Computed values

crystal  symmetry  method  volume per atom [Å³ per atom]
ordered HgS0.1Se0.8Te0.1  Cm  Stillinger-Weber (force field)  28.3
In3P2As  P3m1  PBE  27.3